Computed values

Ti5Rh3 (space group P63/mcm, #193), neutral Ti vacancy defect (v_{Ti}) (8-fold site), 32-atom host supercell by r²SCAN → average displacement of first-nearest-neighbor atoms away from the defect site -0.113 angstrom, largest displacement magnitude among host-lattice atoms 0.338 angstrom
Hf2AlN (space group R-3m, #166) by r²SCAN → D(E) averaged from about 0.2 eV below to about 0.2 eV above EF 0.327 states/eV per atom, average Fermi velocity 5.416 10⁵ m/s
Ba8RhPtAg2 (space group P2/m, #10), neutral Rh-on-Ag antisite (Rh_{Ag}), 24-atom host supercell by HSE → D(E) averaged from about 0.4 eV below to about 0.4 eV above EF 0.510 states/eV per atom
Sr3AsSb (space group Pmmn, #59) by HSE → enthalpy of formation -1.22 eV atom⁻¹
ZrSnS2Se2 (space group P3m1, #156), As at the S position (As_{S}) (next to 3 Zr), sublattice concentration 1/8 by r2SCAN+D3(BJ) → a-axis lattice constant 3.746 angstrom, lattice parameter c 11.84 angstrom, average of the 3 shortest interatomic distances from the doping site 2.674 angstrom, per-atom volume change ΔV/V0 -1.409 %
Pb4SnS5 (space group C2/m, #12), (110)-oriented surface, 7.8 Å thick layer by HSE → calculated minimum direct band gap 1.944 eV
BaTi2AlO6 (space group Cm) by HSE12 (remark: doubtful) → calculated largest energy gap near the Fermi level 2.404 eV
Ba4ScBi3O12 (space group Im-3m, #229), neutral Sc-on-Bi antisite (Sc_{Bi}), 40-atom host supercell by HSE → D(E) averaged from about 0.4 eV below to about 0.4 eV above EF 0.031 states/eV per atom
Sr2Cu3Se2O2 (space group I4/mmm, #139), neutral Cu vacancy defect (v_{Cu}) (4-fold site), 36-atom host supercell by r²SCAN → average displacement of first-nearest-neighbor atoms away from the defect site 0.157 angstrom, largest displacement magnitude among host-lattice atoms 0.157 angstrom
NiAl2O4 (space group I41/amd, #141) by GGA-PBEsol → D(E) averaged from about 0.4 eV below to about 0.4 eV above EF 0.430 states/eV per atom, spin polarization around the Fermi energy -99.95 %, largest atomic spin magnetic moment 1.530 μB
TiNbRu2 (space group P4/mmm), (110) surface, 10.8 Å film by GGA-PBEsol (remark: doubtful) → D(E) averaged from about 0.2 eV below to about 0.2 eV above EF 0.809 states/eV per atom
NiTe5 (space group P2/m, #10) by GGA-PBEsol → D(E) averaged from about 0.4 eV below to about 0.4 eV above EF 0.479 states/eV per atom
Au4In2Sb (space group R-3m, #166), (10-11)-oriented surface, 9.3 Å thick layer by r²SCAN (remark: doubtful: the cells may differ in a second way, such as a distortion that only some of them made, so their differences needn't come from the stated change) → surface energy σ 0.48 J m⁻²
AuAg (space group P-3m1, #164), neutral Ag vacancy defect (v_{Ag}), 36-atom host supercell by r²SCAN → average displacement of first-nearest-neighbor atoms away from the defect site -0.038 angstrom, largest displacement magnitude among host-lattice atoms 0.042 angstrom
Nb2Ru3In (space group P4/mmm), (110) surface, 6.7 Å film by HISS → workfunction 4.76 eV
LuF3 (space group Pm-3m, #221), neutral Lu self-interstitial (Lu_{i}), 32-atom host supercell by r²SCAN (remark: doubtful: the result may have an error that comes from the set-up or the analysis) → largest atomic spin magnetic moment 0.123 μB
Ta3Si (space group P1, #1), Nb at the Ta position (Nb_{Ta}) (4-fold site), sublattice concentration 1/24 by PET-OMat-S (machine-learned potential) → substitutional energy -0.04 eV
tetragonal GeO2, Be at the Ge position (Be_{Ge}), sublattice concentration 1/16 by r2SCAN+D3(BJ) (remark: doubtful: it includes the strain energy of another functional's geometry) → substitutional energy 3.30 eV
Rb4Al2InGa3 (space group Cm) by SCAN+rVV10 (remark: doubtful: it includes the strain energy of another functional's geometry) → enthalpy of formation -0.16 eV atom⁻¹
Ti5MnRh4 (space group P4/mmm, #123), (110)-oriented surface, 6.3 Å thick layer by r²SCAN (remark: doubtful) → mean nearest-neighbour distance 2.588 angstrom, distance between the top and bottom atomic planes of the slab 4.717 angstrom, shortest interatomic distance 2.533 angstrom
Mg4YPt2 (space group P42/mnm, #136), (001)-oriented surface, 11.1 Å thick layer by r2SCAN+D3(BJ)-ATM (remark: doubtful) → D(E) averaged from about 0.2 eV below to about 0.2 eV above EF 0.499 states/eV per atom
Pd2Te3 (space group P-3m1, #164), (10-10)-oriented surface, 14.2 Å thick layer by r²SCAN → workfunction 4.85 eV
Rb2PtH6 (space group Fm-3m), Sr substituting for Rb, 1 in 16 by r²SCAN → substitutional energy 0.24 eV
Ti3Mo2Pt (space group Cmmm) by HSE → D(E) averaged from about 0.4 eV below to about 0.4 eV above EF 0.636 states/eV per atom
LaScNiP2 (space group P63mc, #186), neutral Ni vacancy defect (v_{Ni}), 30-atom host supercell, chemical potentials taken from the elemental phases by SevenNet-l3i5 (machine-learned potential) → defect formation enthalpy ΔHf 0.86 eV
BaAu2InBi (space group I-4m2), (100) surface, 7.0 Å film by r²SCAN → mean nearest-neighbour distance 2.941 angstrom, distance between the top and bottom atomic planes of the slab 5.274 angstrom, shortest interatomic distance 2.718 angstrom
Fe4Al3Si (space group P4/mmm, #123) by HSE (remark: doubtful: it includes the strain energy of another functional's geometry) → enthalpy of formation 0.04 eV atom⁻¹
Co2Pt6Ni (space group Fmmm), (010) surface, 16.8 Å film by r²SCAN → magnetic moment 0.82 μB per atom
Ta5GaB2 (space group Fmmm, #69), neutral Ga-on-Ta antisite (Ga_{Ta}) (3-fold site), 32-atom host supercell by r²SCAN → D(E) averaged from about 0.4 eV below to about 0.4 eV above EF 0.438 states/eV per atom
Na2CdGeSe4 (space group I-4), Sb substituting for Ge, 1 in 4 by DD-r2SCANH → calculated ε(lowest unoccupied) − ε(highest occupied) 1.196 eV, net spin magnetic moment per cell 1 μB, largest atomic spin magnetic moment 0.162 μB
CaAu3Zn3, (0001)-oriented film, about 10 Å thick, orientation given in the ordered crystal's axes, with lanthanum in place of the outermost calcium by HSE → calculated band gap 0.00 eV
Ti5Hf2C2N5 (space group P-1, #2), O at the N position (O_{N}) (next to 6 Ti), sublattice concentration 1/10 by r²SCAN → D(E) averaged from about 0.4 eV below to about 0.4 eV above EF 0.330 states/eV per atom